First-principles data

| formula | space group | system | theory | remark | result |
|---|---|---|---|---|---|
| MnAu12Ag3 | P4/mmm | - | optB86b-vdW | doubtful | density of states N(E) averaged over approximately E$_{F}$ ± 0.4 eV 0.354 states/eV per atom |
| L12 Mn$_{3}$Ge | - | substitutional cadmium on the manganese site (CdMn), 1 in 24 | r2SCAN+rVV10 | - | density of states N(E) averaged over approximately E$_{F}$ ± 0.4 eV 0.723 states/eV per atom; DOS spin polarization near E$_{F}$ -30.51 %; net μ$_{spin}$ per cell 69.82 μ_B; maximum site-projected spin moment 3.374 μ_B |